{"formula": "MgZr9In2", "sg": "#123", "xc": "r²SCAN", "average QTAIM charge of Mg [e]": 1.42, "average QTAIM charge of Zr [e]": 0.17, "average QTAIM charge of In [e]": -1.49}
{"formula": "Pu2H4Se", "sg": "#166", "xc": "r²SCAN", "average QTAIM charge of Pu [e]": 1.76, "average QTAIM charge of H [e]": -0.59, "average QTAIM charge of Se [e]": -1.16}
{"formula": "Rb2(SH)I", "sg": "P21/m", "xc": "r2SCAN+rVV10", "average QTAIM charge of Rb [e]": 0.82, "average QTAIM charge of H [e]": -0.11, "average QTAIM charge of S [e]": -0.72, "average QTAIM charge of I [e]": -0.81}
{"formula": "Sc3Ni4Ge4", "sg": "#71", "xc": "r²SCAN", "average QTAIM charge of Sc [e]": 1.58, "average QTAIM charge of Ni [e]": -0.41, "average QTAIM charge of Ge [e]": -0.78}
{"formula": "Rb2CeNdSe4", "sg": "#10", "xc": "r2SCAN+rVV10", "average QTAIM charge of Rb [e]": 0.79, "average QTAIM charge of Ce [e]": 1.82, "average QTAIM charge of Nd [e]": 1.89, "average QTAIM charge of Se [e]": -1.32}
{"formula": "ZnFe2Cl8", "sg": "C2/m", "xc": "r2SCAN+U+rVV10", "average QTAIM charge of Zn [e]": 1.23, "average QTAIM charge of Fe [e]": 1.60, "average QTAIM charge of Cl [e]": -0.55}
{"formula": "Fe2TaSn", "sg": "#225", "xc": "r²SCAN", "average QTAIM charge of Fe [e]": -0.39, "average QTAIM charge of Ta [e]": 0.86, "average QTAIM charge of Sn [e]": -0.08}
{"formula": "ScZnGa2", "sg": "P4/mmm", "xc": "r²SCAN", "average QTAIM charge of Sc [e]": 1.41, "average QTAIM charge of Zn [e]": -0.30, "average QTAIM charge of Ga [e]": -0.56}
{"formula": "Sc3ZrIr", "sg": "#12", "xc": "r²SCAN", "average QTAIM charge of Sc [e]": 1.21, "average QTAIM charge of Zr [e]": -0.89, "average QTAIM charge of Ir [e]": -2.66}
{"formula": "Sr2Eu(PO4)2", "sg": "#166", "xc": "r²SCAN", "average QTAIM charge of Sr [e]": 1.67, "average QTAIM charge of Eu [e]": 1.66, "average QTAIM charge of P [e]": 3.86, "average QTAIM charge of O [e]": -1.59}
{"formula": "BaAg3Sn2", "sg": "#12", "xc": "r²SCAN", "average QTAIM charge of Ba [e]": 1.28, "average QTAIM charge of Ag [e]": -0.28, "average QTAIM charge of Sn [e]": -0.22}
{"formula": "Hf4ZrTi3", "sg": "#25", "xc": "r²SCAN", "average QTAIM charge of Hf [e]": 0.11, "average QTAIM charge of Zr [e]": -0.33, "average QTAIM charge of Ti [e]": -0.03}
{"formula": "LaCu5In7", "sg": "#44", "xc": "r²SCAN", "average QTAIM charge of La [e]": 1.33, "average QTAIM charge of Cu [e]": -0.24, "average QTAIM charge of In [e]": -0.01}
{"formula": "Y6WBi2", "sg": "P-62m", "xc": "r2SCAN+rVV10", "average QTAIM charge of Y [e]": 1.33, "average QTAIM charge of W [e]": -3.91, "average QTAIM charge of Bi [e]": -2.04}
{"formula": "Gd2FeCoSi2", "sg": "#115", "xc": "r²SCAN", "average QTAIM charge of Gd [e]": 1.33, "average QTAIM charge of Fe [e]": -0.37, "average QTAIM charge of Co [e]": -0.54, "average QTAIM charge of Si [e]": -0.88}
{"formula": "La2YIn3", "sg": "#123", "xc": "r²SCAN", "average QTAIM charge of La [e]": 1.17, "average QTAIM charge of Y [e]": 1.44, "average QTAIM charge of In [e]": -1.26}
{"formula": "LaRhSi", "sg": "#14", "xc": "r²SCAN", "average QTAIM charge of La [e]": 1.49, "average QTAIM charge of Rh [e]": -1.36, "average QTAIM charge of Si [e]": -0.12}
{"formula": "MgTi2Sn", "sg": "#123", "xc": "r²SCAN", "average QTAIM charge of Mg [e]": 1.49, "average QTAIM charge of Ti [e]": 0.33, "average QTAIM charge of Sn [e]": -2.15}
{"formula": "Hf2Zr4C3Sb3", "sg": "C2/c", "xc": "r²SCAN", "average QTAIM charge of Hf [e]": 1.71, "average QTAIM charge of Zr [e]": 1.64, "average QTAIM charge of C [e]": -2.23, "average QTAIM charge of Sb [e]": -1.10}
{"formula": "La4P2Te", "sg": "#166", "xc": "r2SCAN+rVV10", "average QTAIM charge of La [e]": 1.26, "average QTAIM charge of P [e]": -1.87, "average QTAIM charge of Te [e]": -1.31}
{"formula": "m = 7 monophosphate tungsten bronze W7O17(PO4)2", "xc": "r2SCAN+U", "average QTAIM charge of W [e]": 3.22, "average QTAIM charge of P [e]": 3.93, "average QTAIM charge of O [e]": -1.22}
{"formula": "Ca2Te3O8", "sg": "#2", "xc": "r²SCAN", "average QTAIM charge of Ca [e]": 1.65, "average QTAIM charge of Te [e]": 2.31, "average QTAIM charge of O [e]": -1.28}
{"formula": "Sc4In3Al", "sg": "#123", "xc": "r²SCAN", "average QTAIM charge of Sc [e]": 1.26, "average QTAIM charge of In [e]": -1.22, "average QTAIM charge of Al [e]": -1.37}
{"formula": "Tm2YbSe4", "sg": "Pnma", "xc": "r2SCAN+rVV10", "average QTAIM charge of Tm [e]": 1.89, "average QTAIM charge of Yb [e]": 1.55, "average QTAIM charge of Se [e]": -1.33}
{"formula": "LiUNpSe4", "sg": "#74", "xc": "r2SCAN+rVV10", "average QTAIM charge of Li [e]": 0.90, "average QTAIM charge of U [e]": 1.97, "average QTAIM charge of Np [e]": 1.81, "average QTAIM charge of Se [e]": -1.17}
{"formula": "Y2Au2GeSi", "sg": "#156", "xc": "r²SCAN", "average QTAIM charge of Y [e]": 1.80, "average QTAIM charge of Au [e]": -1.36, "average QTAIM charge of Ge [e]": -0.54, "average QTAIM charge of Si [e]": -0.35}
{"formula": "HfMn4Ni15", "sg": "#123", "xc": "r²SCAN", "average QTAIM charge of Hf [e]": 1.58, "average QTAIM charge of Mn [e]": 0.68, "average QTAIM charge of Ni [e]": -0.29}
{"formula": "Ca3BCNBr2", "sg": "#62", "xc": "r²SCAN", "average QTAIM charge of Ca [e]": 1.51, "average QTAIM charge of B [e]": 1.86, "average QTAIM charge of C [e]": -2.57, "average QTAIM charge of N [e]": -2.18, "average QTAIM charge of Br [e]": -0.82}
{"formula": "Sr2MnSb2", "sg": "Pnma", "xc": "r2SCAN+rVV10", "average QTAIM charge of Sr [e]": 1.41, "average QTAIM charge of Mn [e]": 0.56, "average QTAIM charge of Sb [e]": -1.69}
{"formula": "SiO2", "sg": "#58", "xc": "r²SCAN", "average QTAIM charge of Si [e]": 3.37, "average QTAIM charge of O [e]": -1.68}
{"formula": "RbCaCeBr6", "sg": "P-31c", "xc": "r2SCAN+U", "average QTAIM charge of Rb [e]": 0.88, "average QTAIM charge of Ca [e]": 1.57, "average QTAIM charge of Ce [e]": 2.01, "average QTAIM charge of Br [e]": -0.74}
{"formula": "Ra4SiI4", "sg": "#12", "xc": "r2SCAN+rVV10", "average QTAIM charge of Ra [e]": 1.38, "average QTAIM charge of Si [e]": -2.22, "average QTAIM charge of I [e]": -0.82}